Calculated properties

At the r2SCAN+rVV10 with HSE06 band edges level, TiCoSb(100) on top of Si(100) shows a ΔEv (film relative to the substrate) of -0.432 eV and a ΔEc (film relative to the substrate) of -0.148 eV.
According to r2SCAN+rVV10 with HSE06 band edges, Ag2SO4(001) on top of MoSe2(0001) has a ΔEv (film relative to the substrate) of -1.24 eV and a ΔEc (film relative to the substrate) of 0.521 eV.
At the r2SCAN+rVV10 with HSE06 band edges level, R3m GeTe(11-20) on I4/mcm TlInTe2(110) shows a ΔEv (film relative to the substrate) of 0.402 eV and a ΔEc (film relative to the substrate) of 0.194 eV.
According to r2SCAN+rVV10 with HSE06 band edges, tetragonal ZrO2(100) on top of CaHCl(001) has a ΔEv (film relative to the substrate) of 0.0252 eV and a ΔEc (film relative to the substrate) of 0.796 eV.
According to r2SCAN+rVV10 with HSE06 band edges, Ar(100) on top of BaSnO3(100) has a ΔEv (film relative to the substrate) of -4.15 eV and a ΔEc (film relative to the substrate) of 3.68 eV.
According to r2SCAN+rVV10 with HSE06 band edges, PbTi3O7(100) on top of cubic GeTe(110) has a ΔEv (film relative to the substrate) of -0.929 eV and a ΔEc (film relative to the substrate) of 2.08 eV.
At the r2SCAN+rVV10 with HSE06 band edges level, Bi2Te3(0001) on top of TeO2(110) shows a ΔEv (film relative to the substrate) of 0.552 eV and a ΔEc (film relative to the substrate) of -3.31 eV.
At the r2SCAN+rVV10 with HSE06 band edges level, Sr4P2O(110) on top of CuGaSe2(101) shows a ΔEv (film relative to the substrate) of 1.04 eV and a ΔEc (film relative to the substrate) of 1.58 eV.
At the r2SCAN+rVV10 with HSE06 band edges level, Fm-3m HfO2(111) on Pbam Pb3O4(110) shows a ΔEv (film relative to the substrate) of -1.26 eV and a ΔEc (film relative to the substrate) of 2.43 eV.
At the r2SCAN+rVV10 with HSE06 band edges level, NiO(100) on top of GaSb(110), fit 2 shows a ΔEv (film relative to the substrate) of -1.27 eV and a ΔEc (film relative to the substrate) of 2.74 eV.
According to r2SCAN+rVV10 with HSE06 band edges, Fm-3m BaSe(100) on F-43m ZnS(100) has a ΔEv (film relative to the substrate) of -0.204 eV and a ΔEc (film relative to the substrate) of -0.941 eV.
At the r2SCAN+rVV10 with HSE06 band edges level, Ca2Ga2O5(010) on top of MgPdF6(01-12) shows a ΔEv (film relative to the substrate) of 2.90 eV and a ΔEc (film relative to the substrate) of 2.67 eV.
According to r2SCAN+rVV10 with HSE06 band edges, RbN3(001) on top of CuGaS2(110), fit 2 has a ΔEv (film relative to the substrate) of -1.47 eV and a ΔEc (film relative to the substrate) of 1.90 eV.
According to r2SCAN+rVV10 with HSE06 band edges, BaTiF6(11-20) on top of BaNiF6(11-20) has a ΔEv (film relative to the substrate) of -0.0659 eV and a ΔEc (film relative to the substrate) of 2.59 eV.
At the r2SCAN+rVV10 with HSE06 band edges level, CsF(100) on top of MgO(100) shows a ΔEv (film relative to the substrate) of -3.02 eV and a ΔEc (film relative to the substrate) of -2.37 eV.
According to r2SCAN+rVV10 with HSE06 band edges, Cu3NbSe4(110) on top of Co3O4(110) has a ΔEv (film relative to the substrate) of 1.18 eV and a ΔEc (film relative to the substrate) of 0.123 eV.
According to r2SCAN+rVV10 with HSE06 band edges, ScVO4(110) on top of Na3As(10-10) has a ΔEv (film relative to the substrate) of -3.56 eV and a ΔEc (film relative to the substrate) of -0.141 eV.
According to r2SCAN+rVV10 with HSE06 band edges, ZnCl2(010) on top of InGaO3(10-10) has a ΔEv (film relative to the substrate) of -0.821 eV and a ΔEc (film relative to the substrate) of 1.45 eV.
According to r2SCAN+rVV10 with HSE06 band edges, HgCdO2(11-1) on top of trigonal SiO2(01-11) has a ΔEv (film relative to the substrate) of 2.17 eV and a ΔEc (film relative to the substrate) of -3.84 eV.
According to r2SCAN+rVV10 with HSE06 band edges, ZnPtF6(01-12) on top of PbBr2(001) has a ΔEv (film relative to the substrate) of -1.98 eV and a ΔEc (film relative to the substrate) of -1.22 eV.
At the r2SCAN+rVV10 with HSE06 band edges level, BeSe(110) on top of Dy2O3(110) (remark: 4f levels left out) shows a ΔEv (film relative to the substrate) of 2.28 eV and a ΔEc (film relative to the substrate) of 0.126 eV.
At the r2SCAN+rVV10 with HSE06 band edges level, R-3m Ba2PCl(10-14) on Fd-3m Si(110), fit 2 shows a ΔEv (film relative to the substrate) of -0.980 eV and a ΔEc (film relative to the substrate) of -0.281 eV.
At the r2SCAN+rVV10 with HSE06 band edges level, BaMgF4(010) on top of SnO2(100) shows a ΔEv (film relative to the substrate) of -1.78 eV and a ΔEc (film relative to the substrate) of 4.84 eV.
According to r2SCAN+rVV10 with HSE06 band edges, K3OI(100) on top of Ta3N5(110) has a ΔEv (film relative to the substrate) of -1.04 eV and a ΔEc (film relative to the substrate) of -0.921 eV.